When a N(O) center (4-fold site) in Y6BiO12 [No. 148] (8.33% N) is calculated with MS-PBEl, the density of states within about 0.4 eV of the Fermi level is 0.013 states/eV per atom.
We ran optB88-vdW on a Mo(Mn) center in Heusler Co2MnGa [No. 225] (1 in 8) and found that its density of states within about 0.4 eV of the Fermi level is 0.591 states/eV per atom, its spin polarisation near the Fermi level is 62.76 %, its net spin moment of the cell is 31.25 μB and its largest spin moment on one atom is 2.792 μB.